Calculated properties

r²SCAN run on VSn2Se6 in P-31m (remark: not the ground state; doubtful: it includes the strain energy of another functional's geometry) finished: energy of formation = -0.5 eV/atom
r²SCAN run on Tl2SnI6 in Fm-3m finished: energy of formation = -0.7 eV/atom
PBEsol run on Lu5N3O3 in Pmm2 finished: energy of formation = -2.3 eV/atom
SevenNet-l3i5 (machine-learned potential) run on hafnium(IV) silicate in Cmmm finished: energy of formation = -2.9 eV/atom; vs measured: HfSiO4 (hafnon (zircon structure), I41/amd): formation enthalpy = -2050.6 kJ/mol (298 K, drop solution calorimetry)
r²SCAN+rVV10 run on WTa2Se6 in P-6m2 finished: energy of formation = -0.8 eV/atom
LDA run on KLiSn4I10 in I422 (remark: doubtful: it includes the strain energy of another functional's geometry) finished: energy of formation = -0.9 eV/atom
SevenNet-0 (machine-learned potential) run on CsVCl6 in F-43m finished: energy of formation = -1.4 eV/atom
LDA run on CdSnSe in R3m (remark: doubtful: it includes the strain energy of another functional's geometry) finished: energy of formation = 0.1 eV/atom
HSE06 run on Pb2SnS2Te in P3m1 (remark: doubtful: it includes the strain energy of another functional's geometry) finished: energy of formation = -0.4 eV/atom
rVV10 run on C20F18N4 in P-1 finished: energy of formation = -0.8 eV/atom
PET-OMat-S (machine-learned potential) run on RuPt2Ni2Al5 in P4mm finished: energy of formation = -0.8 eV/atom
r²SCAN run on Cd3SbI3 in Pm finished: energy of formation = -0.6 eV/atom
PBEsol run on Ag7Ga3 in C2/m finished: energy of formation = 0.0 eV/atom
PET-MAD-S 1.6 (machine-learned potential) run on ReMoSe4 in Cmm2 (remark: doubtful: it includes the strain energy of another functional's geometry) finished: energy of formation = -0.5 eV/atom
SevenNet-0 (machine-learned potential) run on In4SiO8 in C2/m finished: energy of formation = -1.7 eV/atom
r²SCAN+D3(BJ) run on PdCu2Cd2 in R-3m finished: energy of formation = -0.1 eV/atom